## rhombohedral Ag₂AuSr (space group R3m, no. 160)
DFT-LDA results
remark: doubtful: it includes the strain energy of another functional's geometry
ΔEf: -0.29 eV/atom

## orthorhombic Sc₄CBiPb (space group Cmcm, no. 63)
r²SCAN+rVV10+SOC results
remark: doubtful: it includes the strain energy of another functional's geometry
ΔEf: -0.85 eV/atom

## monoclinic PtSn₂NbTe₄Se₄ (space group P2/m, no. 10)
DFT-LDA results
remark: doubtful: it includes the strain energy of another functional's geometry
ΔEf: -0.29 eV/atom

## orthorhombic ordered In₀.₄Ga₀.₆As₀.₆Sb₀.₄ (space group Imm2, no. 44)
PET-OMat-S+D3(BJ) (machine-learned potential) results
ΔEf: -0.13 eV/atom

## tetragonal GaZn₄Ca₅ (space group P4/mmm, no. 123)
r²SCAN+SOC results
remark: doubtful: it includes the strain energy of another functional's geometry
ΔEf: -0.28 eV/atom

## KAuBr3 (space group C2/m)
hybrid DFT (HSE06) results
remark: doubtful: it includes the strain energy of another functional's geometry
ΔEf: -0.96 eV/atom

## Ba2Sr2HfSnS8 (space group Pm)
MACE-MPA-0+D3(BJ) (machine-learned potential) results
ΔEf: -1.75 eV/atom

## monoclinic ZrCu₂S₃ (space group P2₁/m, no. 11)
rVV10 results
ΔEf: -0.89 eV/atom

## ullmannite-type IrSbSe
rSCAN results
remark: doubtful: it includes the strain energy of another functional's geometry
ΔEf: -0.54 eV/atom

## RhPoBr (space group C2/m)
BEEF-vdW results
ΔEf: -0.42 eV/atom

## Au3In4Bi3 (space group P3m1)
DFT (PBEsol) results
ΔEf: -0.04 eV/atom

## orthorhombic AgSbSe (space group Pnma, no. 62)
MS-B86bl results
remark: doubtful: it includes the strain energy of another functional's geometry
ΔEf: -0.05 eV/atom

## monoclinic Ir₂Ba₂SO₃ (space group Pm, no. 6)
MACE-MPA-0 (machine-learned potential) results
ΔEf: -1.42 eV/atom

## cubic NiCuZn₄Se₈ (space group F4̄3m, no. 216)
PET-OMat-S (machine-learned potential) results
ΔEf: -0.22 eV/atom

## cubic MnSc₃S₄ (space group Pm3̄m, no. 221)
DFT (PBEsol) results
ΔEf: -1.63 eV/atom

## tetragonal In₂ZnRh₄Fe (space group P4/mmm, no. 123)
SOGGA results
remark: doubtful: it includes the strain energy of another functional's geometry
ΔEf: -0.32 eV/atom

## monoclinic ZrTl₂Br₆ (space group C2/m, no. 12)
hybrid DFT (HSE06) results
ΔEf: -1.39 eV/atom

## monoclinic AlGaSSe₂ (space group Cc, no. 9)
DFT (PBEsol) results
ΔEf: -0.74 eV/atom

## monoclinic ordered In₀.₅Al₁.₅O₃ (space group Cm, no. 8)
MACE-MPA-0 (machine-learned potential) results
ΔEf: -2.66 eV/atom

## TiRuRhIn (space group F-43m)
SevenNet-0 (machine-learned potential) results
ΔEf: -0.58 eV/atom

## Y2Pd2Cu3 (space group C2/m)
rev-vdW-DF2 results
remark: doubtful: it includes the strain energy of another functional's geometry
ΔEf: -0.53 eV/atom

## orthorhombic Al₃Ag₇ (space group Pmm2, no. 25)
PET-MAD-S 1.6 (machine-learned potential) results
ΔEf: 0.00 eV/atom

## triclinic BiInRb₂BrCl₅ (space group P1, no. 1)
PET-MAD-S 1.6 (machine-learned potential) results
ΔEf: -1.58 eV/atom

## monoclinic PdPt₂TeSe₅ (space group Cm, no. 8)
r²SCAN+D3(BJ) results
ΔEf: -0.39 eV/atom